1. orthorhombic ordered Sn$_{0.25}$Ge$_{0.25}$Si$_{0.5}$O$_{2}$ (Pmmm): DFT-PBE formation energy -1.97 eV atom⁻¹
2. tetragonal InGe (I$\bar{4}$m2): DFT-PBE formation energy 0.19 eV atom⁻¹